First-principles data

Crystal	System	Theory	Remark	⁶⁷Zn quadrupole coupling constant (C_Q) [MHz]	Asymmetry parameter of the nuclear quadrupole interaction
amorphous-phase InGaZnO4	Zn atom (neighbours O at 1.97, 1.99, 2.01, 2.09 and 2.30 Å; nearest metal Ga at 2.95 Å; 2.18 Å from the defect) at interstitial H (charge +1; as a hydroxyl; nearest metals Zn at 2.2 Å, Zn at 2.4 Å, Zn at 2.7 Å, In at 2.7 Å and In at 2.9 Å)	r2SCAN meta-GGA	such values missed their lab check; a learned potential made the glass	20.3	0.36